formula  symmetry  functional  result  experimental value
TiTa2Mo  #123  r²SCAN  plasma frequency 5.14 eV; v_F,rms 3.93 ×10⁵ m/s; interconnect figure of merit ρλ 8.05 ×10⁻¹⁶ Ω m²; lowest plasma frequency ω_p 3.83 eV; maximum plasma frequency 5.69 eV; best-axis ρλ 6.54 ×10⁻¹⁶ Ω m²  -
Ca2ScIrO6  #14  r²SCAN  plasma frequency 1.76 eV; v_F,rms 2.06 ×10⁵ m/s; interconnect figure of merit ρλ 35.7 ×10⁻¹⁶ Ω m²; lowest plasma frequency ω_p 1.61 eV; maximum plasma frequency 1.88 eV; best-axis ρλ 31.5 ×10⁻¹⁶ Ω m²  -
Ni2In-type MnCoSi  -  r²SCAN  plasma frequency 3.53 eV; v_F,rms 3.63 ×10⁵ m/s; interconnect figure of merit ρλ 17.6 ×10⁻¹⁶ Ω m²; lowest plasma frequency ω_p 1.37 eV; maximum plasma frequency 4.22 eV; best-axis ρλ 12.7 ×10⁻¹⁶ Ω m²  -
ZrCo6As4  P-6m2  r²SCAN  plasma frequency 1.54 eV; v_F,rms 1.83 ×10⁵ m/s; interconnect figure of merit ρλ 43.0 ×10⁻¹⁶ Ω m²; lowest plasma frequency ω_p 1.10 eV; maximum plasma frequency 2.17 eV; best-axis ρλ 23.4 ×10⁻¹⁶ Ω m²  -
LaSc3Zn2  #123  r²SCAN  plasma frequency 3.61 eV; v_F,rms 4.16 ×10⁵ m/s; interconnect figure of merit ρλ 16.5 ×10⁻¹⁶ Ω m²; lowest plasma frequency ω_p 1.48 eV; maximum plasma frequency 4.29 eV; best-axis ρλ 12.0 ×10⁻¹⁶ Ω m²  -
La4Au3Sn  #25  r²SCAN  plasma frequency 2.85 eV; v_F,rms 3.23 ×10⁵ m/s; interconnect figure of merit ρλ 21.4 ×10⁻¹⁶ Ω m²; lowest plasma frequency ω_p 1.77 eV; maximum plasma frequency 3.38 eV; best-axis ρλ 16.6 ×10⁻¹⁶ Ω m²  -
HfZrAs2S2  Imm2  r²SCAN  plasma frequency 1.84 eV; v_F,rms 3.65 ×10⁵ m/s; interconnect figure of merit ρλ 59.9 ×10⁻¹⁶ Ω m²; lowest plasma frequency ω_p 0.87 eV; maximum plasma frequency 2.88 eV; best-axis ρλ 26.1 ×10⁻¹⁶ Ω m²  -
SmRu3B2  P6/mmm  r²SCAN  plasma frequency 4.48 eV; v_F,rms 4.17 ×10⁵ m/s; interconnect figure of merit ρλ 11.2 ×10⁻¹⁶ Ω m²; lowest plasma frequency ω_p 4.05 eV; maximum plasma frequency 5.24 eV; best-axis ρλ 9.20 ×10⁻¹⁶ Ω m²  -
HfZrNi  #70  r²SCAN  plasma frequency 2.56 eV; v_F,rms 2.13 ×10⁵ m/s; interconnect figure of merit ρλ 17.4 ×10⁻¹⁶ Ω m²; lowest plasma frequency ω_p 2.42 eV; maximum plasma frequency 2.71 eV; best-axis ρλ 15.2 ×10⁻¹⁶ Ω m²  -
Ni2RuPtAl4  #166  r²SCAN  plasma frequency 5.05 eV; v_F,rms 4.37 ×10⁵ m/s; interconnect figure of merit ρλ 11.2 ×10⁻¹⁶ Ω m²; lowest plasma frequency ω_p 4.71 eV; maximum plasma frequency 5.21 eV; best-axis ρλ 10.1 ×10⁻¹⁶ Ω m²  -
Nb3Zn3C  #227  r²SCAN  plasma frequency 1.62 eV; v_F,rms 2.19 ×10⁵ m/s; interconnect figure of merit ρλ 44.4 ×10⁻¹⁶ Ω m²  -
CaIr2Al3  #63  r²SCAN  plasma frequency 3.63 eV; v_F,rms 4.79 ×10⁵ m/s; interconnect figure of merit ρλ 19.9 ×10⁻¹⁶ Ω m²; lowest plasma frequency ω_p 3.46 eV; maximum plasma frequency 3.90 eV; best-axis ρλ 16.7 ×10⁻¹⁶ Ω m²  -
MgAgGa3  P21/m  r²SCAN  plasma frequency 6.13 eV; v_F,rms 9.86 ×10⁵ m/s; interconnect figure of merit ρλ 14.0 ×10⁻¹⁶ Ω m²; lowest plasma frequency ω_p 5.53 eV; maximum plasma frequency 6.52 eV; best-axis ρλ 12.8 ×10⁻¹⁶ Ω m²  -
TiFe3Rh4  P4/mmm  r²SCAN  plasma frequency 3.53 eV; v_F,rms 2.60 ×10⁵ m/s; interconnect figure of merit ρλ 12.1 ×10⁻¹⁶ Ω m²; lowest plasma frequency ω_p 3.02 eV; maximum plasma frequency 3.75 eV; best-axis ρλ 11.0 ×10⁻¹⁶ Ω m²  -
Sc8PSe3S4  R-3m  r²SCAN  plasma frequency 3.67 eV; v_F,rms 4.65 ×10⁵ m/s; interconnect figure of merit ρλ 18.3 ×10⁻¹⁶ Ω m²; lowest plasma frequency ω_p 3.55 eV; maximum plasma frequency 3.73 eV; best-axis ρλ 17.8 ×10⁻¹⁶ Ω m²  -
Ba2Ni5Si4  #12  r²SCAN  plasma frequency 3.01 eV; v_F,rms 3.77 ×10⁵ m/s; interconnect figure of merit ρλ 22.3 ×10⁻¹⁶ Ω m²; lowest plasma frequency ω_p 1.89 eV; maximum plasma frequency 4.31 eV; best-axis ρλ 12.3 ×10⁻¹⁶ Ω m²  -
Co3Ge  #63  r²SCAN  plasma frequency 5.19 eV; v_F,rms 4.62 ×10⁵ m/s; interconnect figure of merit ρλ 10.4 ×10⁻¹⁶ Ω m²; lowest plasma frequency ω_p 4.61 eV; maximum plasma frequency 5.87 eV; best-axis ρλ 6.97 ×10⁻¹⁶ Ω m²  -
ordered LaIn0.2Ga0.8  #123  r²SCAN  plasma frequency 3.32 eV; v_F,rms 4.96 ×10⁵ m/s; interconnect figure of merit ρλ 28.7 ×10⁻¹⁶ Ω m²; lowest plasma frequency ω_p 2.94 eV; maximum plasma frequency 3.49 eV; best-axis ρλ 24.9 ×10⁻¹⁶ Ω m²  -
Ca2Pt7CuP3  #119  r²SCAN  plasma frequency 2.93 eV; v_F,rms 4.34 ×10⁵ m/s; interconnect figure of merit ρλ 26.4 ×10⁻¹⁶ Ω m²; lowest plasma frequency ω_p 1.58 eV; maximum plasma frequency 3.41 eV; best-axis ρλ 19.8 ×10⁻¹⁶ Ω m²  -
Y2AlSi2  #127  r²SCAN  plasma frequency 3.40 eV; v_F,rms 5.48 ×10⁵ m/s; interconnect figure of merit ρλ 24.3 ×10⁻¹⁶ Ω m²; lowest plasma frequency ω_p 3.23 eV; maximum plasma frequency 3.70 eV; best-axis ρλ 19.8 ×10⁻¹⁶ Ω m²  -
Ni9Pt2Sb  P4/mmm  r²SCAN  plasma frequency 4.53 eV; v_F,rms 2.90 ×10⁵ m/s; interconnect figure of merit ρλ 9.83 ×10⁻¹⁶ Ω m²; lowest plasma frequency ω_p 4.13 eV; maximum plasma frequency 4.73 eV; best-axis ρλ 8.70 ×10⁻¹⁶ Ω m²  -
YNiRu2Ga4  R-3m  r²SCAN  plasma frequency 3.96 eV; v_F,rms 4.12 ×10⁵ m/s; interconnect figure of merit ρλ 14.5 ×10⁻¹⁶ Ω m²; lowest plasma frequency ω_p 2.52 eV; maximum plasma frequency 4.51 eV; best-axis ρλ 11.9 ×10⁻¹⁶ Ω m²  -
SnS  P63mc  r2SCAN+rVV10  plasma frequency 0.28 eV; v_F,rms 2.13 ×10⁵ m/s; lowest plasma frequency ω_p 0.22 eV; maximum plasma frequency 0.37 eV; best-axis ρλ 869 ×10⁻¹⁶ Ω m²  -
Ti3CrIr2  #123  r²SCAN  plasma frequency 3.37 eV; v_F,rms 3.41 ×10⁵ m/s; interconnect figure of merit ρλ 15.8 ×10⁻¹⁶ Ω m²; lowest plasma frequency ω_p 2.39 eV; maximum plasma frequency 3.77 eV; best-axis ρλ 12.4 ×10⁻¹⁶ Ω m²  -
ZrNi2Zn  P63/mmc  r²SCAN  plasma frequency 4.48 eV; v_F,rms 4.34 ×10⁵ m/s; interconnect figure of merit ρλ 11.3 ×10⁻¹⁶ Ω m²; lowest plasma frequency ω_p 4.41 eV; maximum plasma frequency 4.52 eV; best-axis ρλ 11.1 ×10⁻¹⁶ Ω m²  -
Mg2Pt5Si3  #36  r²SCAN  plasma frequency 3.22 eV; v_F,rms 4.75 ×10⁵ m/s; interconnect figure of merit ρλ 24.1 ×10⁻¹⁶ Ω m²; lowest plasma frequency ω_p 2.29 eV; maximum plasma frequency 3.70 eV; best-axis ρλ 18.8 ×10⁻¹⁶ Ω m²  -
LiCeSi2  #62  r²SCAN  plasma frequency 1.43 eV; v_F,rms 1.93 ×10⁵ m/s; interconnect figure of merit ρλ 50.4 ×10⁻¹⁶ Ω m²; lowest plasma frequency ω_p 1.29 eV; maximum plasma frequency 1.63 eV; best-axis ρλ 41.9 ×10⁻¹⁶ Ω m²  -
Ti3Rh2Pt  Cmmm  r²SCAN  plasma frequency 4.81 eV; v_F,rms 3.97 ×10⁵ m/s; interconnect figure of merit ρλ 9.71 ×10⁻¹⁶ Ω m²; lowest plasma frequency ω_p 4.41 eV; maximum plasma frequency 5.30 eV; best-axis ρλ 8.73 ×10⁻¹⁶ Ω m²  -
fcc elemental silver  -  r²SCAN  plasma frequency 9.32 eV; v_F,rms 15.0 ×10⁵ m/s; interconnect figure of merit ρλ 8.54 ×10⁻¹⁶ Ω m²  plasma energy 9.2 eV (Drude plasma energy)
ScFeRh2Sb2  Pmn21  r²SCAN  plasma frequency 2.37 eV; v_F,rms 3.59 ×10⁵ m/s; interconnect figure of merit ρλ 34.6 ×10⁻¹⁶ Ω m²; lowest plasma frequency ω_p 1.48 eV; maximum plasma frequency 2.82 eV; best-axis ρλ 25.0 ×10⁻¹⁶ Ω m²  -
Sc4CuC2  #63  r²SCAN  plasma frequency 1.58 eV; v_F,rms 1.79 ×10⁵ m/s; interconnect figure of merit ρλ 40.2 ×10⁻¹⁶ Ω m²; lowest plasma frequency ω_p 1.00 eV; maximum plasma frequency 2.32 eV; best-axis ρλ 22.4 ×10⁻¹⁶ Ω m²  -
HfAu5  #65  r²SCAN  plasma frequency 5.20 eV; v_F,rms 6.78 ×10⁵ m/s; interconnect figure of merit ρλ 12.8 ×10⁻¹⁶ Ω m²; lowest plasma frequency ω_p 4.28 eV; maximum plasma frequency 6.14 eV; best-axis ρλ 9.39 ×10⁻¹⁶ Ω m²  -